H3PO4-induced splitting of Zr(OH)3-OZr(OH)3 (ZrO2 model cluster) at its Zr–O bond under aqueous conditions, 1 further explicit water, 1 mol/L etchant, metal-first pathway (the new group binds the metal first) by ωB97M-V/SMD//B3LYP-D4 (remark: this method missed its lab check; includes the metal's uptake of water; the metal may hold too few waters; forms with a further bridge, which can be much lower, were left out) → ΔE_elec of the reactant complex vs. separated reactants -117.9 kJ/mol, electronic energy ΔE of the first TS (formation of the zirconium-oxygen bond) with the isolated reactants as zero -116.4 kJ/mol, E_el(INT1, bond intact, new non-water group on the metal) − E_el(separated reactants) -168.8 kJ/mol, electronic energy of the second saddle point (H transfer) relative to the separated-reactant asymptote -139.7 kJ/mol, second-intermediate electronic energy (bond not yet cleaved, incoming non-water group coordinated to the metal, zero at infinitely separated reactants) -159.9 kJ/mol, electronic energy of the third transition state (formation of the Zr–O bond) with respect to the isolated reactants -147.2 kJ/mol
the aqueous cleavage of the Sn-O bond of Sn(OH)-OSnOH (a cluster model of SnO) by HF with H3O⁺, 3 further explicit waters, etchant at 1 mol/L, its parts already together, a path on which the metal first binds the new group by ωB97M-V/SMD//B3LYP-D4 (remark: this method missed its lab check; includes the metal's uptake of water; the metal may hold too few waters; forms with a further bridge, which can be much lower, were left out) → ΔE_elec of the reactant complex vs. separated reactants -206.5 kJ/mol, electronic energy ΔE of the first TS (formation of the tin-fluorine bond) with the isolated reactants as zero -194.5 kJ/mol, electronic energy change from separated reactants to the intermediate in which the metal has gained a ligand other than water and the bond is still intact -235.1 kJ/mol, electronic energy change from the isolated reactants to the product complex -214.2 kJ/mol
breaking of the Ge-Si bond in a cluster model of SiGe, GeH2(SiH3)-SiH3, on reaction with F⁻ in the aqueous phase, no extra explicit waters, [etchant] = 1 mol/L, direct path with no adduct formed by ωB97M-V/SMD//B3LYP-D4 (remark: this method missed its lab check; with so few waters the separated reactants lie too high, so the etchant seems too reactive) → ΔE_elec of the reactant complex vs. separated reactants -2.8 kJ/mol, electronic energy change from the isolated reactants to the product complex 66.7 kJ/mol
aqueous Si-H bond oxidation of SiH3-H by H2O2 (with HF), +3 explicit H2O, [preassociated etchant] = 1 M, one-step oxidation by ωB97M-V/SMD//B3LYP-D4 (remark: this method missed its lab check) → ΔE_elec of the reactant complex vs. separated reactants -9.8 kJ/mol, electronic energy of the transition state relative to the separated reactants (Si-O forms, H-O forms, Si-H breaks, O-O breaks and 4 H transfers) 98.6 kJ/mol, electronic energy change from the isolated reactants to the product complex -449.4 kJ/mol
cleavage of the aluminum-nitrogen (Al-N) bond of the AlN model cluster Al(OH)2(H2O)-NHAl(OH)2(H2O) by H2O2 in water, the O-O bond of H2O2 remaining whole, 1 M etchant, 3 more waters treated explicitly, bond from the metal to the incoming group forms first by ωB97M-V/SMD//B3LYP-D4 (remark: this method missed its lab check; includes the metal's uptake of water; the metal may hold too few waters; forms with a further bridge, which can be much lower, were left out) → ΔE_elec of the reactant complex vs. separated reactants -94.3 kJ/mol, electronic energy ΔE of transition state 1 (2 hydrogen transfers and Al–O bond formation) referenced to the free reactants -41.0 kJ/mol, electronic energy change from separated reactants to the intermediate in which the metal has gained a ligand other than water and the bond is still intact -87.0 kJ/mol, E_elec(TS2, Al–N breaking and H transfer) − E_elec(separated reactants) -13.7 kJ/mol, electronic energy change from the isolated reactants to the product complex -120.3 kJ/mol
water attack that cleaves the Ti–N bond of the oxidized titanium nitride surface model Ti(OH)3-NHTi(OH)3 in an aqueous medium, 3 extra explicit H2O, pure water, hydrolysis reaction by ωB97M-V/SMD//B3LYP-D4 (remark: this method missed its lab check; includes the metal's uptake of water; the metal may hold too few waters; forms with a further bridge, which can be much lower, were left out) → ΔE_elec of the reactant complex vs. separated reactants -92.7 kJ/mol, ZPE-uncorrected electronic energy of the Ti–N scission saddle point relative to the separated-reactant limit -58.5 kJ/mol, electronic energy change from the isolated reactants to the product complex -143.8 kJ/mol
oxidative attack of aqueous H2O2, together with HCl, on the Ge–Si bond of the SiGe model cluster GeH(SiH3)(OH)-SiH3, stepwise oxidation mechanism, with 3 additional explicit waters, etchant as a preformed complex at 1 M by ωB97M-V/SMD//B3LYP-D4 (remark: this method missed its lab check) → ΔE_elec of the reactant complex vs. separated reactants -48.5 kJ/mol, electronic energy ΔE of transition state 1 (2 hydrogen transfers and Si–O bond formation) referenced to the free reactants 22.7 kJ/mol, electronic energy of the first intermediate relative to the separated reactants (with the bond whole) 10.5 kJ/mol, E_el(TS2, Ge–Si cleavage) − E_el(separated reactants) 25.3 kJ/mol, electronic energy of the second intermediate relative to the separated reactants (with the bond broken and nothing in its place) -5.4 kJ/mol, electronic energy of the third transition state relative to the separated reactants (Ge-O forms, O-O breaks and H transfer) 27.7 kJ/mol
Ge(OGeH3)(GeH3)2-GeH3 + HF2⁻ in water, Ge-Ge bond cleavage (cluster model of native-oxide-capped germanium), microsolvated by 3 additional H2O, c(etchant) = 1 mol/L, direct path without an adduct by ωB97M-V/SMD//B3LYP-D4 (remark: this method missed its lab check) → ΔE_elec of the reactant complex vs. separated reactants -40.6 kJ/mol, electronic energy of the first transition state relative to the separated reactants (Ge-F forms and Ge-Ge breaks) 56.1 kJ/mol, electronic energy change from the separated reactants to the intermediate in which the bond is broken and the central atom bears a new group 53.4 kJ/mol, electronic energy of the second saddle point (H transfer) relative to the separated-reactant asymptote 70.4 kJ/mol, electronic energy change from the isolated reactants to the product complex -50.4 kJ/mol
the aqueous cleavage of the W-O bond of WO2(OH)-OWO2OH (a cluster model of WO3) by H3PO4, 6 further explicit waters, etchant at 1 mol/L, a path on which the metal first binds the new group by ωB97M-V/SMD//B3LYP-D4 (remark: this method missed its lab check; includes the metal's uptake of water; the metal may hold too few waters; forms with a further bridge, which can be much lower, were left out) → ΔE_elec of the reactant complex vs. separated reactants -139.9 kJ/mol, electronic energy ΔE of the first TS (formation of the tungsten-oxygen bond) with the isolated reactants as zero -120.2 kJ/mol, electronic energy change from separated reactants to the intermediate in which the metal has gained a ligand other than water and the bond is still intact -146.7 kJ/mol, electronic energy change from the isolated reactants to the product complex -137.2 kJ/mol
aqueous cleavage of the Si-O bond of SiH(SiH3)2-OH (a cluster model of silicon) by water (helped by H3PO4), 3 additional explicit water molecules, 1 M etchant, associative mechanism by ωB97M-V/SMD//B3LYP-D4 (remark: this method missed its lab check) → ΔE_elec of the reactant complex vs. separated reactants -47.2 kJ/mol, electronic energy change from the isolated reactants to the first TS (silicon–oxygen bond formation and hydrogen transfer) 9.0 kJ/mol, electronic energy of the adduct intermediate relative to the separated reactants 0.4 kJ/mol, E_elec(TS2, Si–O breaking and H transfer) − E_elec(separated reactants) -6.5 kJ/mol, electronic energy change from the isolated reactants to the product complex -40.1 kJ/mol
HF2⁻-induced splitting of the Si–Si linkage in SiH(SiH3)(OH)-SiH3 (a molecular model of silicon) in water with NH4⁺ present, associative reaction path, 1 M etchant as a preformed complex, 3 added explicit waters by ωB97M-V/SMD//B3LYP-D4 (remark: this method missed its lab check) → ΔE_elec of the reactant complex vs. separated reactants -33.4 kJ/mol, electronic energy ΔE of transition state 1 (2 hydrogen transfers and Si–F bond formation) referenced to the free reactants 0.3 kJ/mol, electronic energy of the adduct intermediate relative to the separated reactants -21.2 kJ/mol, TS2 electronic energy relative to the reactant asymptote, Si-Si cleavage with transfer of 3 H 23.0 kJ/mol, electronic energy change from the isolated reactants to the product complex -160.8 kJ/mol
the aqueous cleavage of the Si-Si bond of SiH2(NH2)-SiH3 (a cluster model of silicon-rich nitride) by HF2⁻, 3 further explicit waters, etchant at 1 mol/L, associative path by ωB97M-V/SMD//B3LYP-D4 (remark: this method missed its lab check) → ΔE_elec of the reactant complex vs. separated reactants -37.7 kJ/mol, electronic energy ΔE of the first TS (formation of the silicon-fluorine bond) with the isolated reactants as zero -34.1 kJ/mol, electronic energy of adduct IM1 with respect to the separated reactants -88.8 kJ/mol, relative electronic energy of TS2 (Si–F bond forming, separated reactants = 0) -68.2 kJ/mol, electronic energy of the addition intermediate Int2 relative to the separated-reactant asymptote -91.0 kJ/mol, electronic energy of the third transition state relative to the separated reactants (Si-Si breaks) -59.9 kJ/mol
the aqueous cleavage of the Si-N bond of Si(NHSiH3)F2-NHSiH3 (a cluster model of silicon nitride) by OH⁻ with N(CH3)4⁺, 3 further explicit waters, etchant at 1 mol/L, its parts already together, associative path by ωB97M-V/SMD//B3LYP-D4 (remark: this method missed its lab check) → ΔE_elec of the reactant complex vs. separated reactants -41.8 kJ/mol, electronic energy of adduct IM1 with respect to the separated reactants -140.1 kJ/mol, electronic energy of the second saddle point (H transfer) relative to the separated-reactant asymptote -75.3 kJ/mol, electronic energy of the addition intermediate Int2 relative to the separated-reactant asymptote -80.2 kJ/mol, electronic energy of TS3 (Si–N bond cleavage and H transfer) relative to separated reactants -70.6 kJ/mol, electronic energy change from the isolated reactants to the product complex -160.0 kJ/mol
rupture of the Si–N linkage of Si(OH)F2–NHSiH3 (a molecular model of silicon nitride) by H3PO4 and H3O⁺ acting together in water, associative reaction path, 1 M etchant as a preformed complex, 3 added explicit waters by ωB97M-V/SMD//B3LYP-D4 (remark: this method missed its lab check) → ΔE_elec of the reactant complex vs. separated reactants -41.6 kJ/mol, electronic energy ΔE of the first TS (formation of the silicon-oxygen bond) with the isolated reactants as zero -27.1 kJ/mol, electronic energy of adduct IM1 with respect to the separated reactants -44.3 kJ/mol, electronic energy of the second saddle point (H transfer) relative to the separated-reactant asymptote -27.6 kJ/mol, electronic energy of the addition intermediate Int2 relative to the separated-reactant asymptote -80.9 kJ/mol, electronic energy change from the isolated reactants to the product complex -104.9 kJ/mol
the aqueous cleavage of the Ge-O bond of Ge(OH)F2-OSiH3 (a cluster model of SiGe's oxide) by H3PO4, 3 further explicit waters, etchant at 1 mol/L, associative path by ωB97M-V/SMD//B3LYP-D4 (remark: this method missed its lab check) → ΔE_elec of the reactant complex vs. separated reactants -54.9 kJ/mol, electronic energy change from the isolated reactants to the first TS (germanium–oxygen bond formation and hydrogen transfer) -50.7 kJ/mol, electronic energy of adduct IM1 with respect to the separated reactants -90.9 kJ/mol, relative electronic energy of TS2 (Ge–O bond forming, separated reactants = 0) -64.9 kJ/mol, electronic energy of the addition intermediate Int2 relative to the separated-reactant asymptote -92.7 kJ/mol, ΔE(TS3, H transfer) relative to isolated reactants -83.4 kJ/mol
aqueous reaction of water with the SiO2 model cluster Si(OH)F2-OSiH3 that breaks the Si–O bond, associative pathway in pure water, 4 extra explicit H2O by ωB97M-V/SMD//B3LYP-D4 (remark: this method missed its lab check) → ΔE_elec of the reactant complex vs. separated reactants -39.0 kJ/mol, electronic energy ΔE of the first TS (formation of the silicon-oxygen bond) with the isolated reactants as zero -33.3 kJ/mol, electronic energy of adduct IM1 with respect to the separated reactants -43.3 kJ/mol, electronic energy of the second saddle point (H transfer) relative to the separated-reactant asymptote -34.0 kJ/mol, electronic energy of the addition intermediate Int2 relative to the separated-reactant asymptote -48.0 kJ/mol, ΔE(TS3, H transfer) relative to isolated reactants -19.2 kJ/mol
H3O⁺-assisted cleavage of the Hf–N bond in Hf(OH)3-NH2 (a model cluster for the oxidized hafnium nitride surface) by HF in water, pathway with the new ligand coordinating to the metal first, 3 additional explicit waters, preformed etchant complex at 1 mol/L by ωB97M-V/SMD//B3LYP-D4 (remark: this method missed its lab check; includes the metal's uptake of water; the metal may hold too few waters) → ΔE_elec of the reactant complex vs. separated reactants -249.0 kJ/mol, electronic energy ΔE of the first TS (formation of the hafnium-fluorine bond) with the isolated reactants as zero -219.6 kJ/mol, electronic energy change from separated reactants to the intermediate in which the metal has gained a ligand other than water and the bond is still intact -291.3 kJ/mol, E_el(TS2, Hf–N cleavage) − E_el(separated reactants) -252.4 kJ/mol, electronic energy change from the isolated reactants to the product complex -295.4 kJ/mol
HF-induced splitting of Si(OH)2F-OSiH3 (SiO2 model cluster) at its Si–O bond under aqueous conditions, 1 extra explicit H2O, 1 M etchant, associative mechanism by ωB97M-V/SMD//B3LYP-D4 (remark: this method missed its lab check) → ΔE_elec of the reactant complex vs. separated reactants -25.3 kJ/mol, electronic energy ΔE of transition state 1 (2 hydrogen transfers and Si–F bond formation) referenced to the free reactants -1.3 kJ/mol, electronic energy of adduct IM1 with respect to the separated reactants -39.0 kJ/mol, electronic energy of the second transition state (2 hydrogen transfers) with respect to the isolated reactants -1.6 kJ/mol, electronic energy of the addition intermediate Int2 relative to the separated-reactant asymptote -24.2 kJ/mol, electronic energy change from the separated reactants to transition state 3 (Si-O bond dissociation) -18.6 kJ/mol
zirconium silicate model compound SiF3-OZr(OH)3 undergoing neutral Si–O hydrolysis in aqueous medium, associative pathway in pure water, 3 extra explicit H2O by ωB97M-V/SMD//B3LYP-D4 (remark: this method missed its lab check; includes the metal's uptake of water; the metal may hold too few waters; forms with a further bridge, which can be much lower, were left out) → ΔE_elec of the reactant complex vs. separated reactants -96.6 kJ/mol, electronic energy change from the isolated reactants to the first TS (silicon–oxygen bond formation and hydrogen transfer) -76.1 kJ/mol, electronic energy of adduct IM1 with respect to the separated reactants -117.8 kJ/mol, electronic energy of the second transition state (2 hydrogen transfers) with respect to the isolated reactants -69.1 kJ/mol, electronic energy of the addition intermediate Int2 relative to the separated-reactant asymptote -100.3 kJ/mol, electronic energy of the third transition state (formation of the Si–O bond) with respect to the isolated reactants -74.3 kJ/mol
the aqueous oxidation of the Si-H bond of Si(SiH3)3-H (a cluster model of silicon) by H2O2, 3 further explicit waters, etchant at 1 mol/L, one-step oxidation by ωB97M-V/SMD//B3LYP-D4 (remark: this method missed its lab check) → ΔE_elec of the reactant complex vs. separated reactants -22.7 kJ/mol, electronic energy of the transition state relative to the separated reactants (Si-O forms, H-O forms, Si-H breaks and O-O breaks) 103.3 kJ/mol, electronic energy change from the isolated reactants to the product complex -434.1 kJ/mol
H3PO4-mediated water attack that cleaves the Si–O bond of Si(CH3)2F-OSiH3 (a molecular model of a low-κ organosilicate) in aqueous solution, 3 additional explicit water molecules, 1 M etchant, associative mechanism by ωB97M-V/SMD//B3LYP-D4 (remark: this method missed its lab check) → ΔE_elec of the reactant complex vs. separated reactants -30.8 kJ/mol, electronic energy ΔE of the first TS (formation of the silicon-oxygen bond) with the isolated reactants as zero -1.2 kJ/mol, electronic energy of the adduct intermediate relative to the separated reactants -1.6 kJ/mol, ΔE‡_elec (separated reactants → TS2, Si–O bond rupture, 2 × H transfer) 33.1 kJ/mol, electronic energy change from the isolated reactants to the product complex -22.5 kJ/mol
the aqueous cleavage of the Si-O bond of Si(OH)2-O in the ring Si(OH)2O(SiH2O)4 (a cluster model of SiO2) by H2PO4⁻, 3 further explicit waters, etchant at 1 mol/L, associative path by ωB97M-V/SMD//B3LYP-D4 (remark: this method missed its lab check) → ΔE_elec of the reactant complex vs. separated reactants -56.1 kJ/mol, electronic energy ΔE of the first TS (formation of the silicon-oxygen bond) with the isolated reactants as zero -39.8 kJ/mol, electronic energy of the adduct intermediate relative to the separated reactants -41.7 kJ/mol, E_elec(TS2, Si–O breaking and H transfer) − E_elec(separated reactants) -17.3 kJ/mol, electronic energy change from the isolated reactants to the product complex -61.6 kJ/mol
aqueous cleavage of the Si-Si bond of SiH(OH)-Si on an edge of a ten-atom silicon cage capped with H, as on a (100) face (a cluster model of silicon), by water (helped by H3PO4), 3 additional explicit water molecules, 1 M etchant, associative mechanism by ωB97M-V/SMD//B3LYP-D4 (remark: this method missed its lab check) → ΔE_elec of the reactant complex vs. separated reactants -55.1 kJ/mol, electronic energy ΔE of transition state 1 (2 hydrogen transfers and Si–O bond formation) referenced to the free reactants 25.0 kJ/mol, electronic energy of adduct IM1 with respect to the separated reactants 22.7 kJ/mol, relative electronic energy of TS2 (Si–Si scission, separated reactants = 0) 30.5 kJ/mol, ΔE_el(separated reactants → IM2, bond broken and new group on the central atom) 23.6 kJ/mol, ΔE(TS3) vs. separated reactants (2 H transfers) 35.8 kJ/mol
the aqueous cleavage of the Si-O bond of SiF3-OSi(OH)3 (a cluster model of SiO2) by H3PO4, 2 further explicit waters, etchant at 1 mol/L, associative path by ωB97M-V/SMD//B3LYP-D4 (remark: this method missed its lab check) → ΔE_elec of the reactant complex vs. separated reactants -51.6 kJ/mol, electronic energy ΔE of the first TS (formation of the silicon-oxygen bond) with the isolated reactants as zero -52.4 kJ/mol, electronic energy of adduct IM1 with respect to the separated reactants -61.8 kJ/mol, relative electronic energy of TS2 (Si–O bond forming, separated reactants = 0) -40.5 kJ/mol, electronic energy of the addition intermediate Int2 relative to the separated-reactant asymptote -59.7 kJ/mol, ΔE(TS3) vs. separated reactants (2 H transfers) -17.9 kJ/mol